First-principles data

[r²SCAN with spin–orbit coupling] CdZnGeSe4 (I-4): spin-orbit split-off energy = 0.36 eV, spin splitting of the valence band = 0.00 meV, spin-splitting parameter α of the valence band = 0.06 eV Å, conduction-electron spin splitting = 0.00 meV, SOC-induced spin-splitting parameter α (conduction band) = 0.09 eV Å
[r²SCAN+U] CsFeSbF6 (P1): volume = 18.9 Å³/atom
[r²SCAN] YSi3 (Cmcm): incompressibility = 91 GPa
[r²SCAN] TlCr3Se5 (C2/m): normalized first moment of the occupied Se 4p projected density of states about the VBM = -2.99 eV